DFT results

CdHgZn2Te4 in P-42m
functional: Stillinger-Weber (force field)
lowest zone-centre optic mode frequency (negative when imaginary): 65.01 1/cm

CaInVF6 in P312, -2.25% uniaxial strain along [0001], other dimensions held
functional: r2SCAN meta-GGA
net spin moment: 0.22 Bohr magnetons per atom

Pb3S2Se in P4/mmm
functional: SevenNet-l3i5 (machine-learned potential)
ΔHf: -0.54 eV/atom

Ca2Au2AsP in C2/m
functional: PET-OMat-S+D3(BJ) (machine-learned potential)
arithmetic mean of the Voigt and Reuss shear moduli: 36.13 GPa
aggregate Young's modulus Y (VRH): 93.21 GPa
max. Γ phonon freq. (computed cell): 305.3 1/cm
excess enthalpy over a mechanical mixture of P63mc CaAuAs and P63mc CaAuP: 2.576 meV per atom
Poisson's ratio (Hill): 0.290
speed of sound (longitudinal, polycrystalline): 3.987 km s⁻¹

ZnCd2S2Te in Cm
functional: WC
calculated band gap Eg: 0.54 eV

Re9CN2 in P-62m
functional: PET-OMAD-S (machine-learned potential)
ΔHf: -0.13 eV/atom

W2IrNi in Pmm2
functional: r2SCAN meta-GGA
average volume per atom: 14.1 Å3/atom

Rh3PtAl4 in Pmmm
functional: HSE06 hybrid DFT
average volume per atom: 13.4 Å3/atom

VW2TiSi8 in P4/mmm
functional: PET-OMat-S (machine-learned potential)
ΔHf: -0.37 eV/atom

MgCdInBi in Pmmm
functional: MACE-MPA-0 (machine-learned potential)
remark: doubtful: it relaxed to a cell whose proportions differ from the given one's by over 8%
ΔHf: -0.04 eV/atom

spinel ZnGa2O4 in Fd-3m, at 1.5 GPa
functional: revPBE0
calculated smallest direct gap: 5.376 eV

Rb2AuCuSe2 in C2/m, +2% uniaxial deformation along [001]
functional: WC
calculated band gap Eg: 1.40 eV

NbTiGe in I4/mmm
functional: DFT (PBEsol)
DOS near EF (about ±0.2 eV): 0.642 states/eV per atom
arithmetic mean of the Voigt and Reuss shear moduli: 79.02 GPa
aggregate Young's modulus Y (VRH): 205.1 GPa
elastic modulus C11: 233.0 GPa
elastic modulus C12: 151.6 GPa
elastic modulus C13: 108.7 GPa

Cu2ZnGeTe4 in I-4, biaxially strained by -0.5% in the (001) plane
functional: r2SCAN meta-GGA
a-axis length: 5.992 Å
lattice parameter c: 12.06 Å
D_calc: 5.949 g/cc
⟨dNN⟩: 2.576 Å
distance from tellurium to the closest atom in its first coordination shell: 2.551 Å
first-shell Te bond distance (max.): 2.643 Å
experiment: unstrained Cu2ZnGeTe4 (stannite, I-42m): density = 6.067 g/cm³ (300 K, X-ray)

Cs2Na2SeTe in P4mm
functional: DFT-LDA
ΔHf: -1.21 eV/atom

MgIn2GeN4 in I-42m
functional: PET-OMat-S (machine-learned potential)
arithmetic mean of the Voigt and Reuss shear moduli: 66.53 GPa
aggregate Young's modulus Y (VRH): 170.3 GPa
elastic modulus C11: 190.1 GPa
elastic modulus C12: 94.13 GPa
elastic modulus C13: 106.1 GPa
elastic modulus C33: 170.5 GPa